Ni<sub>2</sub>Al<sub>3</sub> (P-3m1), vacancy–W complex (Vac<sub>Ni</sub>–W<sub>i</sub>), in a hole beside the vacant site
functional: PBEsol
remark: not checked against measurements
formation energy relative to that of W on Ni's site: -0.57 eV
E<sub>f</sub> − E<sub>f</sub>,min for W sites, Ni-rich limit bounded by zero native defect formation energy: 1.25 eV
E<sub>f</sub> − E<sub>f</sub>,min for W sites, Al-rich limit bounded by zero native defect formation energy: 0.33 eV
ΔE<sub>f</sub> relative to the most stable W site (midpoint chemical potentials): 0.79 eV